Computed values

LaPt4Al6 [P-6m2] was studied in r2SCAN, where its aluminum 3p occupation number per atom equals 2.1 and its mean energy of the filled aluminum 3p states measured from the Fermi level equals -4.01 eV.
KSmHP$_3$O$_{10}$ [P-1] was studied in r2SCAN, where its phosphorus 3p occupation number per atom equals 1.1, its occupied P 3p band center relative to the valence band maximum equals -5.22 eV, its oxygen 2p occupation number per atom equals 5.0 and its occupied O 2p band center relative to the valence band maximum equals -2.63 eV.
Within r2SCAN+rVV10, KYMnS$_3$ [Cmcm] is found to have a potassium 3p occupation number per atom of 6.0, an occupied K 3p band center relative to the valence band maximum of -13.34 eV, an yttrium 4d occupation number per atom of 1.8, a manganese 3d occupation number per atom of 5.4, an occupied Mn 3d band center relative to the valence band maximum of -2.44 eV and a sulfur 3p occupation number per atom of 4.9.
BaSrAl$_4$ [F-43m] was studied in r2SCAN, where its barium 5p occupation number per atom equals 5.9, its mean energy of the filled barium 5p states measured from the Fermi level equals -13.55 eV, its aluminum 3p occupation number per atom equals 2.5 and its mean energy of the filled aluminum 3p states measured from the Fermi level equals -2.38 eV.
Na$_2$CoU$_2$(C$_2$O$_4$)$_6$·4H$_2$O [P-1] was studied in r2SCAN+U, where its cobalt 3d occupation number per atom equals 7.2, its occupied Co 3d band center relative to the valence band maximum equals -2.65 eV, its uranium 6d occupation number per atom equals 1.4, its occupied U 6d band center relative to the valence band maximum equals -5.72 eV, its uranium 5f occupation number per atom equals 2.6 and its occupied U 5f band center relative to the valence band maximum equals -0.72 eV.
Within r2SCAN+rVV10, LaY$_3$Se$_6$ [P2$_1$/m] is found to have a lanthanum 5d occupation number per atom of 1.8, a lanthanum 4f occupation number per atom of 0.2, an occupied La 4f band center relative to the valence band maximum of -1.66 eV, an yttrium 4d occupation number per atom of 1.7, a selenium 4p occupation number per atom of 4.7 and an occupied Se 4p band center relative to the valence band maximum of -2.26 eV.
Within r2SCAN, MgCd$_2$O$_3$ [P-3m1] is found to have a cadmium 4d occupation number per atom of 9.9, an occupied Cd 4d band center relative to the valence band maximum of -6.69 eV, an oxygen 2p occupation number per atom of 5.4 and an occupied O 2p band center relative to the valence band maximum of -2.01 eV.
Within r2SCAN+rVV10, Cs$_4$YbSn$_3$Se$_9$ [R3] is found to have a cesium 5p occupation number per atom of 6.0, an occupied Cs 5p band center relative to the valence band maximum of -9.77 eV, an ytterbium 5d occupation number per atom of 1.6, an ytterbium 4f occupation number per atom of 13.8, an occupied Yb 4f band center relative to the valence band maximum of -0.04 eV and a tin 5s occupation number per atom of 1.3.
Within r2SCAN+rVV10, C$_4$H$_3$Cl$_4$O$_4$Rb [P-1] is found to have a rubidium 4p occupation number per atom of 6.0, an occupied Rb 4p band center relative to the valence band maximum of -8.42 eV, a hydrogen 1s occupation number per atom of 0.6, an occupied H 1s band center relative to the valence band maximum of -6.46 eV, a carbon 2p occupation number per atom of 2.2 and an occupied C 2p band center relative to the valence band maximum of -5.86 eV.
Within r2SCAN, KAsO3 [Pbcn] is found to have an oxygen 2p occupation number per atom of 5.0 and an occupied O 2p band center relative to the valence band maximum of -1.91 eV.
Pd2SnSb [Pmma] was studied in r2SCAN, where its palladium 4d occupation number per atom equals 9.3, its mean energy of the filled palladium 4d states measured from the Fermi level equals -3.59 eV, its tin 5s occupation number per atom equals 1.5, its mean energy of the filled tin 5s states measured from the Fermi level equals -7.48 eV, its tin 5p occupation number per atom equals 2.5 and its mean energy of the filled tin 5p states measured from the Fermi level equals -3.24 eV.
Within r2SCAN, Ca$_3$GeS$_4$ [Pmm2] is found to have a germanium 4s occupation number per atom of 1.9, an occupied Ge 4s band center relative to the valence band maximum of -6.51 eV, a germanium 4p occupation number per atom of 1.8, a sulfur 3p occupation number per atom of 5.2 and an occupied S 3p band center relative to the valence band maximum of -2.53 eV.
Within r2SCAN+U, Ba(VO)$_2$(AsO$_4$)$_2$ [Cc] is found to have an arsenic 4p occupation number per atom of 1.2, an occupied As 4p band center relative to the valence band maximum of -6.16 eV, an oxygen 2p occupation number per atom of 4.9 and an occupied O 2p band center relative to the valence band maximum of -3.71 eV.
Hf$_3$ZrMn$_8$ [R3m] was studied in r2SCAN, where its hafnium 5d occupation number per atom equals 3.2, its mean energy of the filled hafnium 5d states measured from the Fermi level equals -1.96 eV, its zirconium 4d occupation number per atom equals 3.3, its mean energy of the filled zirconium 4d states measured from the Fermi level equals -1.88 eV, its manganese 3d occupation number per atom equals 5.7 and its mean energy of the filled manganese 3d states measured from the Fermi level equals -2.81 eV.
Within r2SCAN+rVV10, Cs$_3$SrCd$_2$Br$_9$ [P-3m1] is found to have a cesium 5p occupation number per atom of 6.0, an occupied Cs 5p band center relative to the valence band maximum of -6.56 eV, a cadmium 4d occupation number per atom of 10, an occupied Cd 4d band center relative to the valence band maximum of -7.06 eV, a bromine 4p occupation number per atom of 5.7 and an occupied Br 4p band center relative to the valence band maximum of -1.04 eV.
Within r2SCAN+rVV10, KIn$_4$Br$_5$ [I4/m] is found to have a potassium 3p occupation number per atom of 6.0, an occupied K 3p band center relative to the valence band maximum of -13.50 eV, an indium 5s occupation number per atom of 1.9, an occupied In 5s band center relative to the valence band maximum of -2.95 eV, an indium 5p occupation number per atom of 0.8 and a bromine 4p occupation number per atom of 5.4.
Within r2SCAN, RhPd$_4$Pt$_5$ [P4/mmm] is found to have a rhodium 4d occupation number per atom of 8.1, a mean energy of the filled rhodium 4d states measured from the Fermi level of -2.90 eV, a palladium 4d occupation number per atom of 9.2, a mean energy of the filled palladium 4d states measured from the Fermi level of -2.80 eV, a platinum 5d occupation number per atom of 8.9 and a mean energy of the filled platinum 5d states measured from the Fermi level of -3.25 eV.
CaLaAu2Zn2 [P-3m1] was studied in r2SCAN, where its lanthanum 5d occupation number per atom equals 2.5, its mean energy of the filled lanthanum 5d states measured from the Fermi level equals -2.35 eV, its lanthanum 4f occupation number per atom equals 0.2, its mean energy of the filled lanthanum 4f states measured from the Fermi level equals -1.97 eV, its gold 5d occupation number per atom equals 9.7 and its mean energy of the filled gold 5d states measured from the Fermi level equals -4.89 eV.
Ca$_3$Au$_2$ [R-3] was studied in r2SCAN, where its gold 5d occupation number per atom equals 9.9 and its mean energy of the filled gold 5d states measured from the Fermi level equals -4.88 eV.
Within r2SCAN, NiRu$_3$Sb$_8$ [P2/m] is found to have an antimony 5p occupation number per atom of 3.2 and a mean energy of the filled antimony 5p states measured from the Fermi level of -3.55 eV.
TiPd14In [P4/mmm] was studied in r2SCAN, where its titanium 3d occupation number per atom equals 2.5, its mean energy of the filled titanium 3d states measured from the Fermi level equals -2.66 eV, its palladium 4d occupation number per atom equals 9.3, its mean energy of the filled palladium 4d states measured from the Fermi level equals -2.63 eV, its indium 5s occupation number per atom equals 1.1 and its mean energy of the filled indium 5s states measured from the Fermi level equals -6.60 eV.
Zn7Al5 [C2/m] was studied in r2SCAN, where its zinc 3d occupation number per atom equals 10, its mean energy of the filled zinc 3d states measured from the Fermi level equals -7.91 eV, its aluminum 3p occupation number per atom equals 2.7 and its mean energy of the filled aluminum 3p states measured from the Fermi level equals -4.32 eV.
Within r2SCAN, TiO$_2$ [Pnma] is found to have a titanium 3d occupation number per atom of 2.0, an occupied Ti 3d band center relative to the valence band maximum of -2.73 eV, an oxygen 2p occupation number per atom of 4.9 and an occupied O 2p band center relative to the valence band maximum of -1.96 eV.
Pd$_4$PtAgAu$_2$ [P4/mmm] was studied in r2SCAN, where its palladium 4d occupation number per atom equals 9.4, its mean energy of the filled palladium 4d states measured from the Fermi level equals -2.26 eV, its platinum 5d occupation number per atom equals 9.0, its mean energy of the filled platinum 5d states measured from the Fermi level equals -2.68 eV, its silver 4d occupation number per atom equals 9.8 and its mean energy of the filled silver 4d states measured from the Fermi level equals -4.25 eV.
Within r2SCAN, NaYGeO4 [Pnma] is found to have an yttrium 4d occupation number per atom of 1.1, an occupied Y 4d band center relative to the valence band maximum of -2.22 eV, a germanium 4s occupation number per atom of 0.5, an occupied Ge 4s band center relative to the valence band maximum of -6.07 eV, a germanium 4p occupation number per atom of 1.0 and an occupied Ge 4p band center relative to the valence band maximum of -3.29 eV.
Bi$_3$InTa$_4$O$_{16}$ [P1] was studied in r2SCAN, where its bismuth 6s occupation number per atom equals 1.8, its occupied Bi 6s band center relative to the valence band maximum equals -7.80 eV, its bismuth 6p occupation number per atom equals 1.2, its occupied Bi 6p band center relative to the valence band maximum equals -3.83 eV, its indium 5s occupation number per atom equals 0.5 and its occupied In 5s band center relative to the valence band maximum equals -5.27 eV.
Rb$_3$Ho$_2$BiS$_6$ [C2/m] was studied in r2SCAN+rVV10, where its rubidium 4p occupation number per atom equals 6.0, its occupied Rb 4p band center relative to the valence band maximum equals -10.31 eV, its holmium 5d occupation number per atom equals 1.8, its bismuth 6s occupation number per atom equals 2.0, its occupied Bi 6s band center relative to the valence band maximum equals -9.35 eV and its bismuth 6p occupation number per atom equals 2.1.
Cu$_2$Ti$_3$P$_6$TeO$_{24}$ [R3] was studied in r2SCAN, where its copper 3d occupation number per atom equals 9.8, its occupied Cu 3d band center relative to the valence band maximum equals -0.41 eV, its titanium 3d occupation number per atom equals 1.9, its occupied Ti 3d band center relative to the valence band maximum equals -6.38 eV, its phosphorus 3p occupation number per atom equals 1.0 and its occupied P 3p band center relative to the valence band maximum equals -7.71 eV.
Within r2SCAN, Li2MgPd2In2 [R-3m] is found to have a palladium 4d occupation number per atom of 9.5, a mean energy of the filled palladium 4d states measured from the Fermi level of -3.15 eV, an indium 5s occupation number per atom of 1.3, a mean energy of the filled indium 5s states measured from the Fermi level of -5.82 eV, an indium 5p occupation number per atom of 2.6 and a mean energy of the filled indium 5p states measured from the Fermi level of -2.56 eV.
Within r2SCAN+rVV10, Cs$_2$HgZn$_2$Se$_4$ [C2/m] is found to have a cesium 5p occupation number per atom of 6.0, an occupied Cs 5p band center relative to the valence band maximum of -8.84 eV, a mercury 5d occupation number per atom of 10, an occupied Hg 5d band center relative to the valence band maximum of -6.67 eV, a zinc 3d occupation number per atom of 10 and an occupied Zn 3d band center relative to the valence band maximum of -6.76 eV.
Within r2SCAN, Zr$_5$Pt [P4/mmm] is found to have a zirconium 4d occupation number per atom of 3.1, a mean energy of the filled zirconium 4d states measured from the Fermi level of -1.54 eV, a platinum 5d occupation number per atom of 8.9 and a mean energy of the filled platinum 5d states measured from the Fermi level of -4.15 eV.
Within r2SCAN, TaMnB4 [P6/mmm] is found to have a tantalum 5d occupation number per atom of 3.9, a mean energy of the filled tantalum 5d states measured from the Fermi level of -4.99 eV, a manganese 3d occupation number per atom of 5.6, a mean energy of the filled manganese 3d states measured from the Fermi level of -3.47 eV, a boron 2p occupation number per atom of 2.6 and a mean energy of the filled boron 2p states measured from the Fermi level of -6.45 eV.